First-principles data

1. C2H4 adsorbed on chlorinated monoclinic HfO2(-111), with 2.3 terminal Cl and 6.9 bridging Cl per nm², coverage 0.76 per nm², intact: r²SCAN+rVV10 surface deformation energy 0.00 eV, adsorbate strain energy (distortion/interaction analysis) 0.00 eV, interaction energy of the deformed adsorbate and surface -0.26 eV, dispersion component of the adsorption energy from the nonlocal correlation functional -0.15 eV, zero-point vibrational energy difference upon adsorption 0.03 eV, top harmonic vibrational wavenumber of the adsorbate 3217 1/cm
2. N₂O/hexagonal La₂O₃(0001) (clean), coverage 0.83 per nm², intact: r²SCAN+rVV10 surface deformation energy 0.00 eV, adsorbate strain energy (distortion/interaction analysis) 0.00 eV, interaction energy of the deformed adsorbate and surface -0.34 eV, dispersion component of the adsorption energy from the nonlocal correlation functional -0.15 eV, zero-point vibrational energy difference upon adsorption 0.02 eV, top harmonic vibrational wavenumber of the adsorbate 2346 1/cm
3. Ag(111) with adsorbed O₃ and no other surface species or termination layer, coverage 0.87 per nm², intact: r²SCAN+rVV10 surface deformation energy 0.13 eV, adsorbate strain energy (distortion/interaction analysis) 0.75 eV, interaction energy of the deformed adsorbate and surface -3.02 eV, dispersion component of the adsorption energy from the nonlocal correlation functional -0.23 eV, zero-point vibrational energy difference upon adsorption 0.01 eV, top harmonic vibrational wavenumber of the adsorbate 861 1/cm
4. SiH(NMe2)3 adsorbed on GaN(0001), with OH on three in four of the top Ga atoms and H2O on the rest, coverage 0.95 per nm², intact: r²SCAN+rVV10 (remark: the slab has an unscreened polarization field; the surface is metastable, as it has a lower form) surface deformation energy 0.04 eV, adsorbate strain energy (distortion/interaction analysis) 0.04 eV, interaction energy of the deformed adsorbate and surface -0.75 eV, dispersion component of the adsorption energy from the nonlocal correlation functional -0.48 eV
5. atomic N adsorbed on α-cristobalite SiO2(101) with 4.9 Cl per nm², coverage 0.61 per nm²: r²SCAN+rVV10 (remark: at best metastable, as a reacted form is lower in r2SCAN+rVV10) surface deformation energy 0.00 eV, interaction energy of the deformed adsorbate and surface -0.12 eV, dispersion component of the adsorption energy from the nonlocal correlation functional -0.08 eV, zero-point vibrational energy difference upon adsorption 0.01 eV
6. Mo(C₆H₆)₂ adsorbate on the unpassivated Ta-terminated θ-TaN(0001) surface, coverage 1.12 per nm², intact: r²SCAN+rVV10 (remark: partly dissociated, with a bond stretched by over 18%; the surface is metastable, as it has a lower form) surface deformation energy 0.31 eV, adsorbate strain energy (distortion/interaction analysis) 10.23 eV, interaction energy of the deformed adsorbate and surface -16.22 eV, dispersion component of the adsorption energy from the nonlocal correlation functional -1.39 eV
7. O₂ on InP(100)(2×2) terminated by P dimers carrying one H per dimer, coverage 0.72 per nm², intact: r²SCAN+rVV10 (remark: a bond of the surface opens) surface deformation energy 2.06 eV, adsorbate strain energy (distortion/interaction analysis) 1.87 eV, interaction energy of the deformed adsorbate and surface -5.37 eV, dispersion component of the adsorption energy from the nonlocal correlation functional -0.12 eV, zero-point vibrational energy difference upon adsorption 0.04 eV, top harmonic vibrational wavenumber of the adsorbate 770 1/cm
8. Ta(NMe2)5 adsorbed on bare TiN(111), ending in Ti, coverage 0.68 per nm², intact: r²SCAN+rVV10 (remark: the slab's magnetism is unchecked; the slab's magnetism is probably much exaggerated; at best metastable, as a reacted form is lower in r2SCAN+rVV10) surface deformation energy 0.04 eV, adsorbate strain energy (distortion/interaction analysis) 0.21 eV, interaction energy of the deformed adsorbate and surface -1.41 eV, dispersion component of the adsorption energy from the nonlocal correlation functional -0.92 eV
9. CH₄ on Cl- and NH-terminated β-Si₃N₄(0001) (6.0 and 6.0 per nm², respectively), coverage 0.67 per nm², intact: r²SCAN+rVV10 surface deformation energy 0.00 eV, adsorbate strain energy (distortion/interaction analysis) 0.00 eV, interaction energy of the deformed adsorbate and surface -0.11 eV, dispersion component of the adsorption energy from the nonlocal correlation functional -0.08 eV, zero-point vibrational energy difference upon adsorption 0.02 eV, top harmonic vibrational wavenumber of the adsorbate 3147 1/cm
10. RuCp2 adsorbed on fluorinated monoclinic ZrO2(001), with 7.5 bridging F per nm², coverage 0.93 per nm², intact: r²SCAN+rVV10 surface deformation energy 0.14 eV, adsorbate strain energy (distortion/interaction analysis) 0.04 eV, interaction energy of the deformed adsorbate and surface -0.93 eV, dispersion component of the adsorption energy from the nonlocal correlation functional -0.45 eV
11. PH₃ adsorbed on As-S dimer-terminated GaAs(100)-(2×2), coverage 0.78 per nm², intact: r²SCAN+rVV10 (remark: a bond of the surface opens) surface deformation energy 0.92 eV, adsorbate strain energy (distortion/interaction analysis) 0.13 eV, interaction energy of the deformed adsorbate and surface -1.50 eV, dispersion component of the adsorption energy from the nonlocal correlation functional -0.21 eV, zero-point vibrational energy difference upon adsorption 0.09 eV, top harmonic vibrational wavenumber of the adsorbate 2451 1/cm
12. NO at the mono-Cl-terminated Si(111) surface, one Cl per topmost Si, coverage 0.87 per nm², intact: r²SCAN+rVV10 (remark: the gap nearly closes, so it's sensitive to the cell and method; at best metastable, as a reacted form is lower in r2SCAN+rVV10) surface deformation energy 0.00 eV, adsorbate strain energy (distortion/interaction analysis) 0.00 eV, interaction energy of the deformed adsorbate and surface -0.11 eV, dispersion component of the adsorption energy from the nonlocal correlation functional -0.07 eV, zero-point vibrational energy difference upon adsorption 0.01 eV, top harmonic vibrational wavenumber of the adsorbate 1930 1/cm
13. SiH₂I₂ adsorbed on bare wurtzite-phase ZnO(10-10), coverage 0.75 per nm², intact: r²SCAN+rVV10 (remark: at best metastable, as a reacted form is lower in r2SCAN+rVV10) surface deformation energy 0.11 eV, adsorbate strain energy (distortion/interaction analysis) 0.03 eV, interaction energy of the deformed adsorbate and surface -1.24 eV, dispersion component of the adsorption energy from the nonlocal correlation functional -0.43 eV, zero-point vibrational energy difference upon adsorption 0.01 eV, top harmonic vibrational wavenumber of the adsorbate 2286 1/cm
14. InMe3 adsorbed on bare Ge(111), with adatoms and rest atoms (2×2), coverage 0.60 per nm², intact: r²SCAN+rVV10 (remark: at best metastable, as a reacted form is lower in r2SCAN+rVV10) surface deformation energy 0.08 eV, adsorbate strain energy (distortion/interaction analysis) 0.24 eV, interaction energy of the deformed adsorbate and surface -1.27 eV, dispersion component of the adsorption energy from the nonlocal correlation functional -0.32 eV